Computed values

4H-SiC [P63mc], Y on C's site, 4H polytype, quasi-cubic (k) C site, charge +3, Y relaxed off the site, like an interstitial beside a vacancy, no free-carrier scattering, 1e20 defects/cm³, averaged over directions by r2SCAN + T-matrix and Boltzmann transport (remark: this method missed its lab check on dopants that give free carriers; the defect's scattering is probably a little low) -> lattice thermal conductivity at 200 K 201 W/(m K), lattice thermal conductivity at 400 K 94.3 W/(m K), lattice thermal conductivity at 600 K 67.5 W/(m K)
rutile GeO₂ [P4₂/mnm], vacancy on the Ge sublattice, defect charge -4, conc. 1E20 cm-3, w/o free-carrier scattering, directional avg. by HSE06 (partly with r2SCAN force constants) + T-matrix and Boltzmann transport (remark: the same calculation in r2SCAN missed its lab check on dopants that give free carriers; the defect's scattering is probably a little low; the change in the bonds probably reaches beyond the atoms calculated; a lower structure may have been missed; this charge state may not be the stable one) -> lattice thermal conductivity at 200 K 50.6 W/(m K), lattice thermal conductivity at 400 K 26.4 W/(m K), lattice thermal conductivity at 600 K 18.3 W/(m K)
diamond (C), Mo_{C} center, 1 × 10²⁰ cm⁻³ defects in the +1 charge state, 1 unpaired electron each, excluding scattering by free carriers by HSE06 (partly with r2SCAN force constants) + T-matrix and Boltzmann transport (remark: the same calculation in r2SCAN missed its lab check on dopants that give free carriers; leaves out scattering by the defect's spin or reorientation; rough, as its electronic state depends on the k-points) -> lattice thermal conductivity at 200 K 334 W/(m K), lattice thermal conductivity at 400 K 361 W/(m K), lattice thermal conductivity at 600 K 360 W/(m K)
B4 ZnO, C_{O} center, charge state 0, 2 unpaired spins, defect concentration 1e20 cm⁻³, isotropic average by r2SCAN + T-matrix and Boltzmann transport (remark: this method missed its lab check; leaves out scattering by the defect's spin or reorientation; the change in the bonds probably reaches beyond the atoms calculated) -> lattice thermal conductivity at 200 K 53.3 W/(m K), lattice thermal conductivity at 400 K 26.8 W/(m K), lattice thermal conductivity at 600 K 17.3 W/(m K)
zincblende BP, Y_{B} center, 1×10²⁰ cm⁻³ neutral defects, Y displaced from the lattice site after relaxation by r2SCAN + T-matrix and Boltzmann transport (remark: this method missed its lab check; may not be converged in the phonon mesh) -> lattice thermal conductivity at 200 K 160 W/(m K), lattice thermal conductivity at 400 K 91.3 W/(m K), lattice thermal conductivity at 600 K 70.8 W/(m K)
wurtzite AlN [P6₃mc], As_{N} center, charge state +1, 1 unpaired electron, free-carrier scattering neglected, defect concentration 1×10²⁰ cm⁻³, directionally averaged by r2SCAN + T-matrix and Boltzmann transport (remark: this method missed its lab check on dopants that give free carriers; the defect's scattering is probably a little low; leaves out scattering by the defect's spin or reorientation) -> lattice thermal conductivity at 200 K 137 W/(m K), lattice thermal conductivity at 400 K 82.4 W/(m K), lattice thermal conductivity at 600 K 62.2 W/(m K)
monoclinic Ga₂O₃, Pt_{Ga} center, octahedrally coordinated Ga site, q = +1, defect density 1e20 cm⁻³, without phonon-carrier scattering, orientation-averaged by HSE06 (partly with r2SCAN force constants) + T-matrix and Boltzmann transport (remark: the same calculation in r2SCAN missed its lab check on dopants that give free carriers; the defect's scattering is probably a little low) -> lattice thermal conductivity at 200 K 23.2 W/(m K), lattice thermal conductivity at 400 K 10.9 W/(m K), lattice thermal conductivity at 600 K 7.21 W/(m K)
c-Si, Mgᵢ center, net charge +2 per defect, number density 1 x 10^20/cm^3, scattering by free charge carriers excluded by PBEsol (partly with r2SCAN force constants) + T-matrix and Boltzmann transport (remark: the same calculation in r2SCAN missed its lab check on dopants that give free carriers) -> lattice thermal conductivity at 200 K 156 W/(m K), lattice thermal conductivity at 400 K 70.2 W/(m K), lattice thermal conductivity at 600 K 45.8 W/(m K)